We ran transition-state theory on optB88-vdW//r2SCAN+rVV10 (no better than guessing on published processes) on the initial uptake of bis(ethylcyclopentadienyl)ruthenium after the inhibitor butanal (100 Pa; a layer with a one-molecule gap in each cell wherever it stays) on bare ruthenium(0001) versus amorphous Al<sub>2</sub>O<sub>3</sub>, OH coverage 7.2 nm⁻² (precursor at 10 Pa) (remark: r2SCAN+rVV10 missed its lab check on sticking probabilities; first steps on ideal surfaces, not a film's selectivity; one patch of a glass that a learned potential made; the slab has a lower form; this approach missed its lab check on selectivity; uptake on Al2O3 is rough; uptake on Ru(0001) may be too high) and found that its log10 of the Ru(0001)/Al<sub>2</sub>O<sub>3</sub> uptake rate ratio at 250 °C is 12.2 and its log10 of the Ru(0001)/Al<sub>2</sub>O<sub>3</sub> uptake rate ratio at 350 °C is 10.9.